Calculated properties

With r2SCAN, we obtain for an Ag atom occupying an Al lattice site in ordered Sc₀.₁₂₅Al₀.₈₇₅N in No. 8 (ordered alloy, Wyckoff position 2a, coordinated by 4 N at an average distance of 1.91 Å) (remark: this charge state isn't settled) a nearest-neighbour Ag–N distance, charge state +2 of 2.09 Å and an Ag displacement from the ideal lattice site, charge state +2 of 0.27 Å.

With transition-state theory on RPBE//r2SCAN+rVV10, we obtain for the etch step (*O)3Si(OH) + HF(g) + HF(g) → (*O)2SiF(OH) + *OH + HF(g) (HF breaking the Si-O back bond, with a second HF as the proton's relay) on α-quartz SiO₂(101̄0) surface with 7.6 vicinal Si-OH groups per nm² (lateral cell size: 1.31 nm²) (remark: r2SCAN+rVV10 missed its lab check on barriers; the products lie above the transition state; this method's largest rise lies between other states) a common logarithm of the rate coefficient in s⁻¹ for crossing the barrier from the adsorbed state at 25 °C of -26.4, a common logarithm of the rate coefficient in s⁻¹ for crossing the barrier from the adsorbed state at 250 °C of -10.1 and a common logarithm of the rate coefficient in s⁻¹ for crossing the barrier from the adsorbed state at 600 °C of -1.5.

Calculations on A1 (fcc) Ir as an ideal crystal (pure uniaxial strain normal to (112) at 0 K, in the smallest cell, which cannot slip) with r2SCAN yield a mean lateral stress at the peak normal stress (tension positive) of 24.0 GPa.

Calculations on an O atom (of a hydroxyl; neighbours Zn at 2.14 Å (which has 5 O), In at 2.18 Å (5 O), In at 2.36 Å (6 O), In at 2.50 Å (6 O); H at 0.978 Å; 0.98 Å from the defect) at interstitial H (charge +1; as a hydroxyl; nearest metals In at 2.3 Å, In at 2.5 Å, In at 2.6 Å, Zn at 2.7 Å and In at 2.8 Å) in amorphous In-Ga-Zn oxide (In:Ga:Zn = 3:2:1) with HSE06 on r2SCAN geometries (remark: such values missed their lab check; a learned potential made the glass) yield a ¹⁷O quadrupolar coupling constant C_Q of -5.26 MHz and an asymmetry parameter η of the electric field gradient tensor of 0.24.

Calculations on the recoil ejection of HfCl from the surface of monoclinic HfO₂(1̄11), OH-terminated with 2.3 terminal and 2.3 bridging groups per nm², where Cl substitutes for OH at 3.1 per nm² (outward-normal kick to the whole HfCl group incl. shared ligands, 6 Hf-O, 1 Hf-Cl and 1 Cl-Hf bonds to the surface, Hf 2.51 Å below the highest atom, 1.31 nm² cell, 0 K) with HSE06 on r2SCAN geometries (remark: not checked against measurements) yield an E_removal (neutral HfCl to infinite separation, unrelaxed) of 21.71 eV.

With DD-r2SCAN, we obtain for interstitial Ta in zinc-blende GaAs in F-43m (net spin 2 μB at charge +1 and 1 μB at charge 0) (remark: the carrier changes its orbital on the way; such barriers missed their lab check, and real ones can be far lower) a classical electron capture barrier at charge +1 from the configuration coordinate diagram of 0.02 eV, a Marcus electron-capture barrier, q = +1 of 0.02 eV and a Marcus activation energy for hole capture by the defect in charge state 0 of 1.49 eV.

Calculations on an O vacancy in amorphous Ga-Zn oxide (Ga:Zn = 5:1) (174-atom sample no. 3) with HISS + transition-state theory with r2SCAN prefactors (remark: a learned potential made the glass; not checked against measurements; corrected for the glass's own relaxation) yield a lg(D0 / cm² s⁻¹), charge state +2, Arrhenius fit over 100–400 °C of -0.6.

Calculations on a Ge atom occupying an In lattice site paired with a Zn atom occupying an In lattice site in cubic indium oxide (charge 0, on the In site with 6 O at 2.18 Å and the In site with 6 O at 2.13 to 2.23 Å, atom: Ge with 6 O at 1.88 to 2.00 Å, part of the defect) with r2SCAN ΔSCF (remark: such values missed their lab check) yield a Ge 2p BE shift referenced to the germanium-on-indium defect with charge +1 of -0.52 eV, an initial-state Ge 2p binding-energy shift with respect to the Ge_In defect with charge +1 of -0.52 eV and a final-state contribution to the Ge 2p core-level shift relative to Ge on the In site in charge state +1 of 0.00 eV.

With r2SCAN, we obtain for Cl-doped GaN (P63mc, 2.78% of N sites substituted, 1.2×10²¹ cm⁻³) (periodic arrangement of neutral dopant atoms, cell size and shape as in the undoped r2SCAN bulk) (remark: the same calculation in HSE06 missed its lab check) an optical effective mass change with SOC relative to the value without SOC (undoped host, rigid bands, equal electron count) of 0.0 %.

With ωB97M-V/SMD//B3LYP-D4, we obtain for the first transition state in the aqueous cleavage of the Si-O bond of Si(OSiH3)(CH3)2-OSiH3 (a cluster model of a low-k organosilicate) by F⁻ with NH4⁺ (3 further explicit waters, etchant at 1 mol/L, its parts already together, associative path; at this point: Si-F forms) a Wiberg bond index (WBI) for the Si-O bond to the departing group of 0.67, an intrinsic atomic orbital partial charge on the central silicon atom of 1.68 e, a partial charge on the leaving oxygen from intrinsic atomic orbital analysis of -0.99 e and a Wiberg index for the partially formed Si-F bond of 0.23.

With PBEsol ΔSCF on HSE06 geometries, we obtain for an O atom (bonded to 3 Hf at 1.99 to 2.05 Å; 2.8 Å from the defect's centre; 1.5 Å into the amorphous HfO2 from the SiO2/HfO2 interface nearest the channel's upper face) at an O vacancy (charge 0; 0.9 Å into the amorphous HfO2 from the SiO2/HfO2 interface nearest the channel's upper face) in a stack of HfO₂/SiO₂/Si(110) (remark: atoms' shifts narrowly missed their lab check; one small model of the interface; includes this model's interface dipole) an O 1s core-level shift relative to the mean binding energy inside the defect-free amorphous SiO₂ on the channel's upper face of -1.60 eV, an initial-state contribution to the O 1s core-level shift, referenced to the mean line in the defect-free amorphous SiO₂ on the channel's upper face of -0.47 eV and a final-state contribution to the O 1s core-level shift, referenced to the mean line in the defect-free amorphous SiO₂ on the channel's upper face of -1.13 eV.

With r2SCAN with a full core hole, we obtain for an O atom (neighbours Zn at 2.01 Å (which has 4 O), In at 2.12 Å (5 O), In at 2.15 Å (5 O), In at 2.18 Å (5 O)) in amorphous oxide with a metal composition of In:Ga:Zn = 3:1:1 (sample 6, generated by quenching, no defect introduced, smeared by 1 eV, energy axis anchored to the peak position measured for ZnO) (remark: not checked against measurements; a learned potential made the glass) an O K-edge σ_abs at peak 1 of 2 of 1.24 Mb and an oxygen K-edge photoabsorption cross section at peak 2 of 2 of 0.67 Mb.

Calculations on the polar Pca2₁ phase of ZrO₂ with 6.25 cat.% Y and 3.12 cat.% Mo (zero stress, single Zr₂₉Y₂MoO₆₄ SQS, homogeneous polarization switching via Pbcm, O ions crossing the cation planes) with r2SCAN+rVV10 yield a cell volume per cation at the saddle point of 33.28 Å^3 and a calculated E_gap (at the transition state) of 2.3 eV.

Calculations on a shorted metal-ferroelectric-metal structure of Pca2_1 Hf₀.₅Zr₀.₅O₂(001) with Ti-terminated TiN(111) as top and bottom electrodes (8 cation planes thick, ordered alloy, rock-salt TiN strained to fit the film, single domain, polarization counted from cubic fluorite, with Al in place of all the outermost cations and 1/2 O removed for each outermost cation at its top interface, polarized toward the top interface, planes counted from the interface that the polarization points away from) with r2SCAN+rVV10 (remark: not checked against measurements; an interface reacted) yield an average Bader charge of the cations in cation plane 7 of 2.66 e and an average Bader charge of the cations in cation plane 8 of 1.39 e.

Calculations on interstitial H near the Al₂SiO₅/GaN(0001) interface (2.8 Å from interface 2 into the amorphous Al₂SiO₅, N-polar (0001̄) GaN/Al₂SiO₅, 1 O neighbours in charge state +1, 1 Al in charge state -1, Fermi level at the valence-band maximum of GaN, referenced to H₂ molecules) with HSE06 (remark: one site in one model; not checked against measurements) yield a formation energy, charge state 0 of 2.36 eV and a formation energy, charge state -1 of 3.86 eV.

With DD-PBE0 on HSE06 geometries, we obtain for a Tc atom occupying an Al lattice site in α-alumina in No. 167 (charge -1, spin 1/2, about C3 symmetry, nucleus: Al with 6 O at 1.87 to 1.98 Å, 2.65 Å from the atom with the most spin) (remark: the isotropic part lacks core polarization) an a_iso(²⁷Al) of -7.44 MHz and a ²⁷Al anisotropic hyperfine constant b (A∥ = a + 2b) of 1.02 MHz.

Calculations on an ordered monolayer of the sulfonic acid C12H26O3S (R-SO3H → RSO3* + H*, R = dodecyl, H* on a surface anion) on bare RuO2(110) (2.55 molecules per nm², 1 per cell) with r2SCAN+rVV10 on rev-vdW-DF2 geometries (remark: not checked against measurements; r2SCAN+rVV10's magnetism here may be an artefact; without spin, though the layer may be magnetic) yield an energy of reaction per attached molecule starting from the unfunctionalised substrate and the gas (negative if downhill) of -4.29 eV.

With HSE06, we obtain for one added water molecule, intact or split into two hydroxyls, in amorphous Ga-Zn oxide (Ga:Zn = 2:1) (mean over sites beside voids) (remark: a learned potential made the glass; not checked against measurements, and a related check on crystals missed) an energy of the hydroxyl pair with respect to the undissociated molecule of -0.23 eV.

With harmonic transition-state theory on optB88-vdW//rev-vdW-DF2, we obtain for the dissociation of adsorbed N₂H₄ into NH₂NH* and H* on Ru(101̄5) bearing 1.2 2,3-dimethyl-1,3-butadiene per nm² (1.69 nm² cell, dmbd: 2,3-dimethylbutadiene) (remark: the same calculation in rev-vdW-DF2 missed its lab check on clean surfaces' barriers; any barrier to entering the layer is left out) a log10 of the reactive sticking probability at 300 °C, assuming no blocking by the layer of 0.0.

Calculations on Sn migration by the vacancy mechanism in Ta2C in P-3m1 (on Ta's site, paired with a vacancy of Ta) with r2SCAN (remark: not checked against measurements) yield a binding energy of the solute–vacancy pair (positive values mean binding) of 1.41 eV.

Calculations on a surface Ge atom (bonded to 3 Ge, and to In of the adsorbate; 0.2 Å below the adsorbate-free surface's top heavy atom; one of 2 alike) beside the adsorbed product of the step InMe3 → InMe2* + Me* on bare Ge(100) p(2×2) surface with tilted dimers (adsorbed at a surface density of 0.78 × 10¹⁴ per cm²) with HSE06 ΔSCF on r2SCAN+rVV10 geometries (remark: its lab check passed, but had no case like this; a 3p hole stands in for the 3d one; the product may have lower forms) yield an EB(Ge 3d5/2) (adsorbate-free surface E_vac = 0, calibrated to one experimental line) of 33.32 eV and a germanium 3d5/2 core-electron binding energy shift (ΔCEBE) from the same level in the substrate of -0.50 eV.

Calculations on a Hf atom occupying a Ga lattice site paired with a Zn atom occupying a Ga lattice site in β-gallium oxide in No. 12 (charge +1, spin 1/2, on the Ga site with 4 O at a mean 1.84 Å and the Ga site with 6 O at a mean 2.00 Å, about C1 symmetry, nucleus: Hf with 6 O at 1.97 to 2.18 Å, part of the defect, 4.7 Å from the atom with the most spin) with DD-PBE0 on HSE06 geometries yield a N↑ − N↓ in the atom's Voronoi cell of 0.000 electrons.

With PBEsol + non-self-consistent spin-orbit coupling on rescaled r2SCAN geometries, we obtain for a freestanding 1.42 nm (001) film of Os-Al compound Os₂Al₃ in No. 139 (10-atomic-layer slab, both surfaces Al-terminated, unrelaxed spacing of 1.26 Å to the subsurface Os layer, T = 300 K, transport along [010]) (remark: not checked against measurements) a ballistic conductance per unit width G/W of 9.66 G₀/nm, an area-specific ballistic conductance G_bal/A of 0.529 ×10¹⁵ S/m², a ballistic conductance per unit area normalised by its bulk value of 0.935 and a bulk-normalized conductivity (CRTA, same τ as bulk) of 1.24.

With r2SCAN, we obtain for Fe at the Σ19 (116)[11̄0] symmetric tilt grain boundary in bcc Mo (area per solute atom of 0.61 nm²) (remark: only its sign was checked against measurements) a Δ(2γ_int) per solute atom in the Rice-Wang model, solute at its most stable site on either fracture surface (negative = embrittling) of 0.04 eV and a change in work of separation per area, solute in the most favourable surface site on either side of the fracture of 0.01 J m-2.